First-principles data

Crystal, Case, Method, Remark, Result
Cu2O(100) with 5.6×10¹⁴ cm⁻² bridging OH (copper native oxide model), "reaction O-H* + Mo(NtBu)2(NMe2)2 → O-Mo(NtBu)(NHtBu)(NMe2)2* (Mo(NtBu)2(NMe2)2 = bis(tert-butylimido)bis(dimethylamido)molybdenum), 1.43 nm² supercell, gas pressure 10 Pa", transition-state theory on optB88-vdW//r²SCAN+rVV10, "r2SCAN+rVV10 missed its lab check on sticking probabilities; a higher saddle may lie on the way; an unconfirmed saddle; from a constrained structure, not a true saddle; with estimated vibrations", base-10 logarithm of the unimolecular rate constant from the adsorbed state in s⁻¹ at 250 °C 5.0
"W (110), bare", "reaction [C2H5O]* + Hf(NMe2)4 → NMe2* + [C2H5O]Hf(NMe2)3 (Hf(NMe2)4 = tetrakis(dimethylamido)hafnium) at a full inhibitor layer of ethanol (bound by EtOH → C2H5O* + ½ H2; 6.7 per nm²), 1.48 nm² supercell, gas pressure 10 Pa", transition-state theory on rev-vdW-DF2//r²SCAN+rVV10, "not checked against measurements; an inhibitor lifts off the surface, over an unknown barrier; an unconfirmed saddle; with estimated vibrations", base-10 logarithm of the unimolecular rate constant from the adsorbed state in s⁻¹ at 250 °C -15.3
hydroxylated α-cristobalite SiO2(101) (4.9 single silanols/nm²), "reaction BuSH → SBu* + H* (by S-H scission, opening one of the surface's Si-O bonds; BuSH = butanethiol), 1.63 nm² supercell, gas pressure 10 Pa", transition-state theory on ωB97M-V//r²SCAN+rVV10, r2SCAN+rVV10 missed its lab check on sticking probabilities; with estimated vibrations, base-10 logarithm of the unimolecular rate constant from the adsorbed state in s⁻¹ at 250 °C -6.8
"amorphous Si3N4 film surface with NH2 and NH site densities of 4.3 and 4.3 nm⁻², respectively", "reaction [C11H19O2]* + HfCl4 → Cl* + [C11H19O2]HfCl3 at a full inhibitor layer of 2,2,6,6-tetramethyl-3,5-heptanedione (enol) (bound by Hthd + NH2* → C11H19O2* + NH3; 1.7 per nm²), less one molecule per cell,, 1.16 nm² supercell, gas pressure 10 Pa", transition-state theory on rev-vdW-DF2//r²SCAN+rVV10, not checked against measurements; its edge-sharing tetrahedra may be unusually reactive; one patch of a glass that a learned potential made; the reference layer relaxed to a lower form; the slab has a lower form; with estimated vibrations, base-10 logarithm of the unimolecular rate constant from the adsorbed state in s⁻¹ at 250 °C -10.4
a-Al2O3 with a surface OH coverage of 7.2 per nm², "reaction MoCl5 → MoCl4* + Cl* at a full inhibitor layer of acetic acid (bound by AcOH + OH* → C2H3O2* + H2O; 5.4 per nm²), less one molecule per cell,, 1.11 nm² supercell, gas pressure 10 Pa", transition-state theory on optB88-vdW//r²SCAN+rVV10, "not checked against measurements; a structure isn't fully relaxed; from a constrained structure, not a true saddle; one patch of a glass that a learned potential made; the reference layer relaxed to a lower form; the slab has a lower form; with estimated vibrations", base-10 logarithm of the unimolecular rate constant from the adsorbed state in s⁻¹ at 400 °C -6.4
a-HfO2 with a surface OH coverage of 6.7 per nm², "reaction O-[C4H12NSi]* + Hf(OtBu)4 → O-Hf(OtBu)3* + [C4H12NSi]OtBu (Hf(OtBu)4 = tetrakis(tert-butoxo)hafnium) at a full inhibitor layer of bis(dimethylamino)dimethylsilane (bound by SiMe2(NMe2)2 + H* → SiC4H12N* + C2H7N; 1.7 per nm²), less one molecule per cell,, 1.19 nm² supercell, gas pressure 10 Pa", transition-state theory on rev-vdW-DF2//r²SCAN+rVV10, "not checked against measurements; crowded by its periodic images; from a constrained structure, not a true saddle; one patch of a glass that a learned potential made; with estimated vibrations", base-10 logarithm of the unimolecular rate constant from the adsorbed state in s⁻¹ at 250 °C -3.3
"Ru (0001), bare", "reaction MoO2Cl2 → MoOCl2* + O* at a full inhibitor layer of acetic acid (bound by AcOH → C2H3O2* + ½ H2; 7.6 per nm²), 1.57 nm² supercell, gas pressure 10 Pa", transition-state theory on rev-vdW-DF2//r²SCAN+rVV10, "not checked against measurements; the adsorbed precursor is ionized, so this holds only at about one per cell; the inhibitors move aside, over an unknown barrier; with estimated vibrations", base-10 logarithm of the unimolecular rate constant from the adsorbed state in s⁻¹ at 400 °C -8.9
hydroxylated monoclinic ZrO2 (-111) surface with a bridging OH density of 4.5 nm⁻², "reaction O-[C3H9Si]* + MoO2Cl2 → O-MoO2Cl* + [C3H9Si]Cl at a full inhibitor layer of (dimethylamino)trimethylsilane (bound by SiMe3(NMe2) + H* → SiC3H9* + C2H7N; 3.0 per nm²), less one molecule per cell,, 1.33 nm² supercell, gas pressure 10 Pa", transition-state theory on rev-vdW-DF2//r²SCAN+rVV10, not checked against measurements; with estimated vibrations, base-10 logarithm of the unimolecular rate constant from the adsorbed state in s⁻¹ at 400 °C 2.5
amorphous InGaZnO4 with 6.9 OH per nm², "reaction MoO2Cl2 → MoO2Cl* + Cl* at a full inhibitor layer of butanethiol (bound by BuSH + OH* → C4H9S* + H2O; 5.2 per nm²), less one molecule per cell,, 1.16 nm² cell, gas at 10 Pa", transition-state theory on rev-vdW-DF2//r²SCAN+rVV10, "not checked against measurements; from a constrained structure, not a true saddle; one patch of a glass that a learned potential made; the slab has a lower form; the top may be a constrained point on the way into the layer; with estimated vibrations", base-10 logarithm of the unimolecular rate constant from the adsorbed state in s⁻¹ at 400 °C 12.7
"Mo (110), bare", "reaction [C6H17N2Si]* + Mo(NMe2)4 → NMe2* + [C6H17N2Si]Mo(NMe2)3* (Mo(NMe2)4 = tetrakis(dimethylamido)molybdenum) at a full inhibitor layer of bis(dimethylamino)dimethylsilane (bound by SiMe2(NMe2)2 → SiC6H17N2* + ½ H2; 2.0 per nm²), 1.54 nm² supercell, gas pressure 10 Pa", transition-state theory on rev-vdW-DF2//r²SCAN+rVV10, "not checked against measurements; a structure isn't fully relaxed; from a constrained structure, not a true saddle; its electronic state is in doubt; with estimated vibrations", base-10 logarithm of the unimolecular rate constant from the adsorbed state in s⁻¹ at 250 °C -26.3
"Cu (111), bare", "reaction HfCp(NMe2)3 → Hf(C5H5)(NMe2)2* + NMe2* (HfCp(NMe2)3 = (cyclopentadienyl)tris(dimethylamido)hafnium) at a full inhibitor layer of 1-hexyne (bound by BuCCH → C6H9* + ½ H2; 6.1 per nm²), less one molecule per cell,, 1.48 nm² supercell, gas pressure 10 Pa", transition-state theory on rev-vdW-DF2//r²SCAN+rVV10, "not checked against measurements; a surface atom is drawn up, over an unknown barrier; from a constrained structure, not a true saddle; with estimated vibrations", base-10 logarithm of the unimolecular rate constant from the adsorbed state in s⁻¹ at 250 °C -33.3
wurtzite CoO(0001) with 5.7 bridging OH per nm² (a model of cobalt's native oxide), "reaction MoO2Cl2 → MoO2Cl* + Cl* at a full inhibitor layer of acetic acid (bound by AcOH + OH* → C2H3O2* + H2O; 5.7 per nm²), 1.40 nm² cell, gas at 10 Pa", transition-state theory on HSE06-D3(BJ)//r²SCAN+rVV10, "not checked against measurements; from a constrained structure, not a true saddle; its electronic state is in doubt; with estimated vibrations", base-10 logarithm of the unimolecular rate constant from the adsorbed state in s⁻¹ at 400 °C 3.7
"amorphous Si2N2O with 1.7 NH2, 3.4 OH and 3.4 NH per nm²", "reaction N-H* + Si3H8 → N-SiH2(SiH3)* + SiH4, 1.18 nm² cell, gas at 10 Pa", transition-state theory on rev-vdW-DF2//r²SCAN+rVV10, this method missed its lab check on sticking probabilities; its edge-sharing tetrahedra may be unusually reactive; one patch of a glass that a learned potential made; the slab has a lower form; with estimated vibrations, base-10 logarithm of the unimolecular rate constant from the adsorbed state in s⁻¹ at 250 °C -3.1
hydrogen-terminated silicon (110) surface with one H atom on each topmost Si, "reaction SiH4 → SiH3* + H* (opening one of the surface's Si-Si bonds), 1.25 nm² supercell, gas pressure 10 Pa", transition-state theory on HSE06-D3(BJ)//r²SCAN+rVV10, r2SCAN+rVV10 missed its lab check on sticking probabilities; with estimated vibrations, base-10 logarithm of the unimolecular rate constant from the adsorbed state in s⁻¹ at 250 °C -12.9
"Co (0001), bare", "reaction [C2H3O2]* + Hf(NMe2)4 → NMe2* + [C2H3O2]Hf(NMe2)3* (Hf(NMe2)4 = tetrakis(dimethylamido)hafnium) at a full inhibitor layer of acetic acid (bound by AcOH → C2H3O2* + ½ H2; 6.8 per nm²), less one molecule per cell,, 1.47 nm² supercell, gas pressure 10 Pa", transition-state theory on rev-vdW-DF2//r²SCAN+rVV10, "not checked against measurements; an upper limit; from a constrained structure, not a true saddle; the true top may be higher; with estimated vibrations", base-10 logarithm of the unimolecular rate constant from the adsorbed state in s⁻¹ at 250 °C -11.5